Task: estimate the r2SCAN meta-GGA result for La<sub>2</sub>Pd<sub>4</sub>Zn<sub>3</sub>Al (P-4m2).
Answer: elastic constant (C11) 116 GPa, elastic constant (C12) 81.0 GPa, elastic constant (C13) 97.3 GPa, elastic constant (C33) 128 GPa, elastic constant (C44) 25.7 GPa and elastic constant (C66) 6.7 GPa

Q: What does r2SCAN meta-GGA give for Sc<sub>6</sub>Ru<sub>5</sub>Pt (Cmmm)?
A: The elastic constant (C11) is 236 GPa, the elastic constant (C12) is 130 GPa, the elastic constant (C13) is 94.1 GPa, the elastic constant (C22) is 238 GPa, the elastic constant (C23) is 94.9 GPa and the elastic constant (C33) is 272 GPa.

Task: estimate the r2SCAN meta-GGA result for Ca2ScPd3 (P4/mmm).
Answer: elastic constant (C11) 106 GPa, elastic constant (C12) 60.4 GPa, elastic constant (C13) 51.6 GPa, elastic constant (C33) 110 GPa, elastic constant (C44) 28.2 GPa and elastic constant (C66) 30.9 GPa

Q: What does r2SCAN+rVV10 give for C<sub>14</sub>H<sub>9</sub>Cl<sub>2</sub>N (P-1)?
A: The elastic constant (C11) is 19.2 GPa, the elastic constant (C12) is 9.4 GPa, the elastic constant (C13) is 8.8 GPa, the elastic constant (C22) is 15.8 GPa, the elastic constant (C23) is 8.5 GPa and the elastic constant (C33) is 23.7 GPa.

Task: estimate the r2SCAN+rVV10 result for Ba<sub>2</sub>AgP<sub>2</sub> (C2/m).
Answer: elastic constant (C44) 33.1 GPa, elastic constant (C55) 37.5 GPa, elastic constant (C66) 21.2 GPa, elastic constant (C15) -9.7 GPa, elastic constant (C25) -0.2 GPa and elastic constant (C35) 0.6 GPa

Q: What does r2SCAN meta-GGA give for La3Sb5O12 (I-43m)?
A: The elastic constant (C11) is 113 GPa, the elastic constant (C12) is 30.2 GPa and the elastic constant (C44) is 36.3 GPa.

Q: What does r2SCAN+rVV10 give for Tl2CeAg2Te4 (C2/m)?
A: The elastic constant (C44) is 14.9 GPa, the elastic constant (C55) is 18.3 GPa, the elastic constant (C66) is 21.7 GPa, the elastic constant (C15) is -0.7 GPa, the elastic constant (C25) is 3.5 GPa and the elastic constant (C35) is -4.6 GPa.

Task: estimate the r2SCAN+rVV10 result for Y<sub>6</sub>Sb<sub>3</sub>AsS<sub>2</sub> (C2/m).
Answer: elastic constant (C44) 67.7 GPa, elastic constant (C55) 67.6 GPa, elastic constant (C66) 48.4 GPa, elastic constant (C15) -19.9 GPa, elastic constant (C25) 19.9 GPa and elastic constant (C35) 0.1 GPa

Task: estimate the r2SCAN meta-GGA result for SrMgIr<sub>2</sub>Ga<sub>2</sub> (P-3m1).
Answer: elastic constant (C11) 191 GPa, elastic constant (C12) 83.4 GPa, elastic constant (C13) 43.6 GPa, elastic constant (C33) 115 GPa, elastic constant (C44) 40.0 GPa and elastic constant (C14) 16.0 GPa

Q: What does r2SCAN meta-GGA give for ScSnO<sub>2</sub> (R-3m)?
A: The elastic constant (C11) is 225 GPa, the elastic constant (C12) is 85.4 GPa, the elastic constant (C13) is 54.5 GPa, the elastic constant (C33) is 319 GPa, the elastic constant (C44) is 32.4 GPa and the elastic constant (C14) is -3.7 GPa.

Task: estimate the r2SCAN meta-GGA result for Ag<sub>4</sub>SiP<sub>8</sub> (I4<sub>1</sub>/a).
Answer: elastic constant (C16) -5.7 GPa

Task: estimate the r2SCAN meta-GGA result for Fe<sub>3</sub>Pt (Fm-3m).
Answer: elastic constant (C11) 262 GPa, elastic constant (C12) 167 GPa and elastic constant (C44) 109 GPa

Q: What does r2SCAN meta-GGA give for Zr<sub>6</sub>NbBi<sub>2</sub> (P-62m)?
A: The elastic constant (C11) is 135 GPa, the elastic constant (C12) is 116 GPa, the elastic constant (C13) is 70.4 GPa, the elastic constant (C33) is 136 GPa and the elastic constant (C44) is 63.9 GPa.

Task: estimate the r2SCAN+rVV10 result for C<sub>4</sub>H<sub>4</sub>ClCuN<sub>2</sub>S (P-1).
Answer: elastic constant (C45) -1.7 GPa, elastic constant (C46) -2.9 GPa and elastic constant (C56) -0.7 GPa

Task: estimate the r2SCAN meta-GGA result for TiAsTe (Immm).
Answer: elastic constant (C44) 70.8 GPa, elastic constant (C55) 93.6 GPa and elastic constant (C66) 60.7 GPa

Q: What does r2SCAN+rVV10 give for Tl<sub>2</sub>PbZrSe<sub>4</sub> (C2/c)?
A: The elastic constant (C44) is 35.1 GPa, the elastic constant (C55) is 33.4 GPa, the elastic constant (C66) is 21.6 GPa, the elastic constant (C15) is -9.4 GPa, the elastic constant (C25) is 12.0 GPa and the elastic constant (C35) is -7.1 GPa.

Task: estimate the r2SCAN meta-GGA result for Gd<sub>2</sub>RuO<sub>6</sub> (C2/c).
Answer: elastic constant (C11) 214 GPa, elastic constant (C12) 81.9 GPa, elastic constant (C13) 88.6 GPa, elastic constant (C22) 202 GPa, elastic constant (C23) 84.5 GPa and elastic constant (C33) 213 GPa

Q: What does r2SCAN+rVV10 give for La<sub>6</sub>TeSe<sub>2</sub>S<sub>3</sub> (C2/m)?
A: The elastic constant (C46) is -14.3 GPa.

Q: What does r2SCAN+rVV10 give for C<sub>8</sub>H<sub>10</sub>CdK<sub>2</sub>N<sub>2</sub> (C2/c)?
A: The elastic constant (C44) is 4.8 GPa, the elastic constant (C55) is 8.7 GPa, the elastic constant (C66) is 5.3 GPa, the elastic constant (C15) is 1.8 GPa, the elastic constant (C25) is 1.8 GPa and the elastic constant (C35) is 0.1 GPa.

Q: What does r2SCAN meta-GGA give for Ag<sub>2</sub>Zn<sub>3</sub>F<sub>8</sub> (C2/m)?
A: The elastic constant (C11) is 72.7 GPa, the elastic constant (C12) is 48.8 GPa, the elastic constant (C13) is 55.9 GPa, the elastic constant (C22) is 97.7 GPa, the elastic constant (C23) is 59.9 GPa and the elastic constant (C33) is 103 GPa.

Q: What does r2SCAN meta-GGA give for MnRh4CuGa2 (P4/mmm)?
A: The elastic constant (C11) is 343 GPa, the elastic constant (C12) is 104 GPa, the elastic constant (C13) is 172 GPa, the elastic constant (C33) is 279 GPa, the elastic constant (C44) is 119 GPa and the elastic constant (C66) is 52.7 GPa.

Q: What does r2SCAN meta-GGA give for RhPS (Pca21)?
A: The elastic constant (C44) is 90.7 GPa, the elastic constant (C55) is 91.2 GPa and the elastic constant (C66) is 92.3 GPa.

Task: estimate the r2SCAN+rVV10 result for C<sub>6</sub>H<sub>8</sub>Be<sub>2</sub>F<sub>6</sub>N<sub>4</sub> (C2/c).
Answer: elastic constant (C11) 39.3 GPa, elastic constant (C12) 25.5 GPa, elastic constant (C13) 18.0 GPa, elastic constant (C22) 45.8 GPa, elastic constant (C23) 13.7 GPa and elastic constant (C33) 36.5 GPa

Q: What does r2SCAN meta-GGA give for Sc<sub>2</sub>NiSn (P2<sub>1</sub>/m)?
A: The elastic constant (C11) is 159 GPa, the elastic constant (C12) is 75.5 GPa, the elastic constant (C13) is 55.4 GPa, the elastic constant (C22) is 157 GPa, the elastic constant (C23) is 81.1 GPa and the elastic constant (C33) is 94.4 GPa.